First-principles data

When tetragonal LaBiOS2 is calculated with r2SCAN with spin-orbit coupling, the VBM spin splitting (r2SCAN) is 0.000 meV, the Rashba spin-orbit coupling strength at the top of the valence band in r2SCAN is 0.00 eV Å, the conduction-band-edge spin splitting calculated with r²SCAN is 0.000 meV, the Rashba coupling strength α_R at the bottom of the conduction band in r2SCAN is 0.00 eV Å and the valley splitting at the valence band maximum (r2SCAN) is 0.000 meV.
When monoclinic lithium digermanate (No. 12) is calculated with r2SCAN, the cell volume per atom is 9 Å³/atom.